Calculated properties

RbNaAu2SeS (Amm2)
functional: PBEsol
volume: 28.2 Å³ per atom

Cs2CdO2 (I4/mmm)
functional: r2SCAN
volume: 28.6 Å³ per atom

BaAg2Se2 (P-3m1)
functional: r2SCAN
volume: 26.7 Å³ per atom

KTlI2 (R3m)
functional: PET-MAD-S 1.6 (machine-learned potential)
volume: 44.5 Å³ per atom

YZrInGa (F-43m)
functional: PBEsol
volume: 21.8 Å³ per atom

VPdGeSi (Pmn2_1, No. 31)
functional: r2SCAN
volume: 14.7 Å³ per atom

InGa3NP2As (Pmm2, No. 25)
functional: PET-OMAD-S (machine-learned potential)
volume: 19.4 Å³ per atom

ordered In0.25Al0.5Ga0.25As0.25Sb0.75 (Pm, No. 6)
functional: PET-MAD-S 1.6 (machine-learned potential)
volume: 28.9 Å³ per atom

Nb3RuMo4 (P4/mmm, No. 123)
functional: HISS
volume: 15.9 Å³ per atom

ordered Hf0.5Zr1.5Sb (P1, No. 1)
functional: optPBE-vdW
volume: 22.9 Å³ per atom

HfRhPdZn (I-4m2, No. 119)
functional: HSE06
volume: 15.5 Å³ per atom

Pb3S2Se (I4/mmm, No. 139), at 2 GPa
functional: SCAN+rVV10
volume: 26.2 Å³ per atom

Pd3TeSe (R3, No. 146)
functional: vdW-DF
volume: 22.4 Å³ per atom

ordered Zr2.5Ti0.5Sn (I4/mmm, No. 139)
functional: PBEsol
volume: 20.8 Å³ per atom

Fe5Ga (C2/m), +0.8% uniaxial strain along [010]
functional: r2SCAN
volume: 12.0 Å³ per atom

BaSrCa2As2O (I4mm, No. 107)
functional: r2SCAN
volume: 25.8 Å³ per atom